{"formula": "zinc-blende CuI", "case": "gap: HSE06, wavelength: 589, thickness: 500", "xc": "r2SCAN+rVV10 with independent particles and HSE06's gap, at 589 nm", "refractive index at 589 nm, if that lies below the direct gap": 2.42, "birefringence at 589 nm, if that lies below the direct gap": 0.000}
{"formula": "wolframite-type InTaO4", "case": "gap: HSE06, wavelength: 589, thickness: 500", "xc": "r2SCAN with independent particles and HSE06's gap, at 589 nm", "refractive index at 589 nm, if that lies below the direct gap": 2.10, "birefringence at 589 nm, if that lies below the direct gap": 0.067}
{"formula": "thortveitite-type Sc2Si2O7", "case": "gap: HSE06, wavelength: 589, thickness: 500", "xc": "r2SCAN with independent particles and HSE06's gap, at 589 nm", "refractive index at 589 nm, if that lies below the direct gap": 1.78, "birefringence at 589 nm, if that lies below the direct gap": 0.062}
{"formula": "AgSbSiO5", "sg": "Pnna", "case": "gap: G0W0, wavelength: 589, thickness: 500", "xc": "r2SCAN with independent particles and G0W0's gap, at 589 nm", "refractive index at 589 nm, if that lies below the direct gap": 1.724, "birefringence at 589 nm, if that lies below the direct gap": 0.025}
{"formula": "tetragonal spinel LiZnNbO4", "case": "gap: own, wavelength: 589, thickness: 500", "xc": "r2SCAN with independent particles and r2SCANh's gap, at 589 nm", "refractive index at 589 nm, if that lies below the direct gap": 2.102, "birefringence at 589 nm, if that lies below the direct gap": 0.010}
{"formula": "CuV2O6", "sg": "P-1", "case": "gap: HSE06, wavelength: 589, thickness: 500", "xc": "r2SCAN+U with independent particles and HSE06's gap, at 589 nm", "refractive index at 589 nm, if that lies below the direct gap": 2.29, "birefringence at 589 nm, if that lies below the direct gap": 0.252}
{"formula": "Ba2MgGe2O7", "sg": "P-42_1m", "case": "gap: HSE06, wavelength: 589, thickness: 500", "xc": "r2SCAN with independent particles and HSE06's gap, at 589 nm", "refractive index at 589 nm, if that lies below the direct gap": 1.73, "birefringence at 589 nm, if that lies below the direct gap": 0.038}
{"formula": "Ti2SnO6", "sg": "P-31m", "case": "gap: HSE06, wavelength: 589, thickness: 500", "xc": "r2SCAN with independent particles and HSE06's gap, at 589 nm", "refractive index at 589 nm, if that lies below the direct gap": 2.35, "birefringence at 589 nm, if that lies below the direct gap": 0.158}
{"formula": "NaGeN", "sg": "P63mc", "case": "gap: own, wavelength: 589, thickness: 500", "xc": "r2SCAN+rVV10 with independent particles and r2SCAN+rVV10's gap, at 589 nm", "refractive index at 589 nm, if that lies below the direct gap": 2.84, "birefringence at 589 nm, if that lies below the direct gap": 0.331}
{"formula": "Cs2IrOCl5", "sg": "Cmcm", "case": "gap: HSE06, wavelength: 589, thickness: 500", "xc": "r2SCAN with independent particles and HSE06's gap, at 589 nm", "refractive index at 589 nm, if that lies below the direct gap": 1.91, "birefringence at 589 nm, if that lies below the direct gap": 0.093}
{"formula": "Ca2Hf7O16", "sg": "R-3", "case": "gap: HSE06, wavelength: 589, thickness: 500", "xc": "r2SCAN with independent particles and HSE06's gap, at 589 nm", "refractive index at 589 nm, if that lies below the direct gap": 2.036, "birefringence at 589 nm, if that lies below the direct gap": 0.028}